DFT results

Within DSH, CaCuS3Y in C2/m, monoclinic is found to have a calculated band gap of 2.26 eV.